Formula  Space group  Case  expt.  Theory  Remark  Result
Ni in bcc Mo at the Σ = 3 symmetric tilt boundary, GB plane (112), rotation axis [1-10]  -  solute coverage of one atom per 0.73 nm²  -  DFT (r2SCAN)  this method missed its lab check  segregation energy at the most stable site, relative to a substitutional site in bulk Mo (negative = favorable segregation) -0.43 eV
SiBCN (amorphous, 8 at% H, model formula Si28B24N54C8H10)  -  reaction B-N + HF → B-F + H-N of one molecule with one B-N bond, avg. over 3 typical bond sites  -  rev-vdW-DF2 on r²SCAN+rVV10 geometries  barely checked against measurements; the glass is a bond-switching model; this glass's gap and easiest reactions may be those of defects; probably about 0.2 eV too low, to judge by coupled cluster on molecules; many such bonds gave no path; at some sites the attacked bond doesn't fully break; at some sites a higher saddle may lie on the way  E(TS) − E(free molecule) − E(empty glass) 0.78 eV; activation barrier ΔE‡ referenced to the molecule's most stable precursor state at the bond 0.65 eV
amorphous Ga2O3  -  Ga atom (with a share of the trapped electrons; neighbours O at 1.87 and 1.94 Å; nearest metal Ga at 2.49 Å; 3.2 Å from the defect) at interstitial H (charge -1; as a hydroxyl; nearest metals Ga at 2.4 Å, Ga at 2.4 Å, Ga at 2.8 Å, Ga at 3.2 Å and Ga at 3.4 Å)  -  DFT (r2SCAN)  such values missed their lab check; a learned potential made the glass; metals trap two of the electrons, and in HSE06 such forms are almost never as stable as charge +1; includes a lasting rearrangement of the glass  nuclear quadrupole coupling constant C_Q of ⁷¹Ga 46.9 MHz; electric field gradient asymmetry parameter 0.87
splitting of Si(CH3)(OH)* into co-products CH3* and SiOH* on the (0001) face of ruthenium  -  -  -  rev-vdW-DF2  not checked against measurements  reaction energy relative to isolated adsorbed species, without coadsorbate interactions -0.30 eV
the gas-phase reaction Sr(triaz)2 → Sr(triaz) + triaz  -  triaz: 1,3-diisopropyltriazenido  -  r²SCAN-D4//PBE0-D3(BJ)  not checked against measurements  ΔH_diss(298 K) of the bond 368.4 kJ mol⁻¹
WN  Pm-3m  -  WN (δ, WC-type, P-6m2): formation enthalpy = -0.127 eV/atom (298 K)  DFT (r2SCAN)  -  formation enthalpy -0.48 eV atom⁻¹
anatase TiO2  I41/amd  interstitial Au  -  DD-RSH-CAM  this charge state isn't settled  Au–O nearest-neighbour bond length for charge +3 1.96 angstrom; Au–O nearest-neighbour bond length for charge +1 2.04 angstrom
diamond cubic Si  Fd-3m  interstitial C next to interstitial C, charge -1, spin 1/2, about Cs symmetry, nucleus: Si with 4 Si at 2.31 to 2.36 Å, 3.35 Å from the atom with the most spin, mean of 2 alike  -  hybrid DFT (HSE06)  -  Voronoi spin population of the atom 0.034 electrons; atomic s spin population ρ_s (PAW sphere) 0.006 electrons; site-projected net spin of p character (PAW sphere) 0.013 electrons